Simulation summary

| Compound | Symmetry | Method | Result |
|---|---|---|---|
| SrRhPdP2 | I-4m2 | MACE-MPA-0 (machine-learned potential) | elastic constant C44 51.94 GPa; Poisson's ratio (Hill average) 0.334; longitudinal speed of sound in a polycrystal 4.676 km/s; transverse speed of sound in a polycrystal 2.335 km/s; elastic Debye temperature 300.8 K |
| hexagonal CsRbY2Se4 | P-6m2 | SevenNet-0 (machine-learned potential) | elastic constant C44 15.83 GPa; Poisson's ratio (Hill average) 0.288; longitudinal speed of sound in a polycrystal 3.471 km/s; transverse speed of sound in a polycrystal 1.893 km/s; elastic Debye temperature 197.2 K |
| BaMgAu2Zn | I-4m2 | PET-OMAD-S (machine-learned potential) | elastic constant C44 24.40 GPa; Poisson's ratio (Hill average) 0.357; longitudinal speed of sound in a polycrystal 3.009 km/s; transverse speed of sound in a polycrystal 1.419 km/s; elastic Debye temperature 167.0 K |
| tetragonal W8Mo | I4/mmm | EAM (force field) | elastic constant C44 154.2 GPa; Poisson's ratio (Hill average) 0.282; longitudinal speed of sound in a polycrystal 5.269 km/s; transverse speed of sound in a polycrystal 2.904 km/s; elastic Debye temperature 383.4 K |
| tetragonal Cr3Mn4 | I4/mmm | MEAM (force field) | elastic constant C44 86.33 GPa; Poisson's ratio (Hill average) 0.313; longitudinal speed of sound in a polycrystal 5.728 km/s; transverse speed of sound in a polycrystal 2.987 km/s; elastic Debye temperature 431.7 K |
| tetragonal Ni12AlSi3 | P4/mmm | SevenNet-l3i5 (machine-learned potential) | elastic constant C44 104.9 GPa; Poisson's ratio (Hill average) 0.332 |
| tetragonal Ag3Cu | P4/nmm | SevenNet-0 (machine-learned potential) | elastic constant C44 24.98 GPa; Poisson's ratio (Hill average) 0.413; longitudinal speed of sound in a polycrystal 3.473 km/s; transverse speed of sound in a polycrystal 1.337 km/s; elastic Debye temperature 177.2 K |
| Ru3Ir2Ni | P3m1 | SevenNet-l3i5 (machine-learned potential) | elastic constant C44 67.31 GPa; Poisson's ratio (Hill average) 0.364; longitudinal speed of sound in a polycrystal 5.064 km/s; transverse speed of sound in a polycrystal 2.341 km/s; elastic Debye temperature 325.7 K |
| tetragonal Ga2SiS | I-42d | MACE-MPA-0 (machine-learned potential) | elastic constant C44 31.02 GPa; Poisson's ratio (Hill average) 0.311; longitudinal speed of sound in a polycrystal 5.122 km/s; transverse speed of sound in a polycrystal 2.682 km/s; elastic Debye temperature 319.3 K |
| hexagonal TiNbSi | P-62m | PET-MAD-S 1.6 (machine-learned potential) | elastic constant C44 99.89 GPa; Poisson's ratio (Hill average) 0.262; longitudinal speed of sound in a polycrystal 7.002 km/s; transverse speed of sound in a polycrystal 3.974 km/s; elastic Debye temperature 523.4 K |
| trigonal Li3AcBi2 | P-3m1 | PET-MAD-S 1.6 (machine-learned potential) | elastic constant C44 22.52 GPa; Poisson's ratio (Hill average) 0.215; longitudinal speed of sound in a polycrystal 2.903 km/s; transverse speed of sound in a polycrystal 1.750 km/s; elastic Debye temperature 194.1 K |
| tetragonal CaIr2In7 | I4/mmm | MACE-MPA-0 (machine-learned potential) | elastic constant C44 28.45 GPa; Poisson's ratio (Hill average) 0.299; longitudinal speed of sound in a polycrystal 3.266 km/s; transverse speed of sound in a polycrystal 1.750 km/s; elastic Debye temperature 202.9 K |
| In2AlAs3 | P-3m1 | MACE-MPA-0 (machine-learned potential) | elastic constant C44 33.92 GPa; Poisson's ratio (Hill average) 0.317; longitudinal speed of sound in a polycrystal 4.152 km/s; transverse speed of sound in a polycrystal 2.150 km/s; elastic Debye temperature 256.7 K |
| tetragonal Sr2Ca2Bi2S | I4/mmm | PET-MAD-S 1.6 (machine-learned potential) | elastic constant C44 21.49 GPa; Poisson's ratio (Hill average) 0.196; longitudinal speed of sound in a polycrystal 3.804 km/s; transverse speed of sound in a polycrystal 2.340 km/s; elastic Debye temperature 236.3 K |
| rhombohedral BaAgZn2 | R3m | PET-OMAD-S (machine-learned potential) | elastic constant C44 7.73 GPa; Poisson's ratio (Hill average) 0.343; longitudinal speed of sound in a polycrystal 3.107 km/s; transverse speed of sound in a polycrystal 1.519 km/s; elastic Debye temperature 174.6 K |
| tetragonal W2IrRh | P4/mmm | PET-OMat-S (machine-learned potential) | elastic constant C44 198.2 GPa; Poisson's ratio (Hill average) 0.274; longitudinal speed of sound in a polycrystal 5.360 km/s; transverse speed of sound in a polycrystal 2.992 km/s; elastic Debye temperature 401.5 K |